{"compound": "reaction Ru(PhEt)(chd)* → Ru(chd)* + PhEt* on Ru(0001) precovered with 0.6 PhEt per nm²", "system": "1.59 nm² cell, PhEt: ethylbenzene, chd: 1,3-cyclohexadiene", "method": "rev-vdW-DF2", "remark": "this method missed its lab check on clean surfaces' barriers; any barrier to entering the layer is left out; DFT didn't follow the whole path", "energy of the transition state relative to the gas-phase reactant [eV]": -0.62}
{"compound": "splitting of (CH3)2NNH2* into N(CH3)2* and NH2* on the (111) face of iridium with preadsorbed fluorine at 11.6 × 10¹⁴ cm⁻²", "system": "1.03 nm² cell", "method": "rev-vdW-DF2", "remark": "this method missed its lab check on clean surfaces' barriers; any barrier to entering the layer is left out", "energy of the transition state relative to the gas-phase reactant [eV]": -3.11}
{"compound": "HCOOH* → COOH* + H* on Mo(110) precovered with 10.7 O/nm²", "system": "1.12 nm² cell", "method": "RPBE//rev-vdW-DF2", "remark": "the layer has a lower arrangement that the search missed; the barrier may be far too high, as the path may not begin at the reactant's lowest pose; counts from the reactant's rearranged layer; the top may be too high, as its layer is in a higher form than the reactant's; any barrier to entering the layer is left out", "energy of the transition state relative to the gas-phase reactant [eV]": 0.64}
{"compound": "the reaction AlH(CH3)2* → Al(CH3)2* + H* on Al-terminated θ-CuAl2(001) precovered with 21.9 Cu per nm²", "system": "1.46 nm² cell", "method": "RPBE//rev-vdW-DF2", "remark": "the layer has a lower arrangement that the search missed; the barrier may be too high, as the path starts above the reactants' lowest state; the surface itself rearranges; counts from the reactant's rearranged layer; the layer is metastable; the top lies below the separated reactants or products", "energy of the transition state relative to the gas-phase reactant [eV]": -0.63, "energy of the transition state less that on the clean surface, both relative to the gas [eV]": -0.06}
{"compound": "Cl loss from SiH3Cl* to give SiH3* and Cl* on the Si-terminated (112) facet of tetragonal-phase MoSi2 already carrying 12.1 O adatoms per nm²", "system": "1.24 nm² cell", "method": "r2SCAN+rVV10//rev-vdW-DF2", "remark": "the same calculation in rev-vdW-DF2 missed its lab check on clean surfaces' barriers; the layer has a lower arrangement that the search missed; the surface itself rearranges; may include a further rebuilding of the surface", "energy of the transition state relative to the gas-phase reactant [eV]": 0.76}
{"compound": "surface reaction SiH3F_ads → SiH3_ads + F_ads on single-crystal Rh(111)", "method": "optB88-vdW//rev-vdW-DF2", "remark": "the same calculation in rev-vdW-DF2 missed its lab check; it probably has a faster way to split; only an estimate, as no saddle converged; a reactant or product has no intact minimum", "energy of the transition state relative to the gas-phase reactant [eV]": -0.24}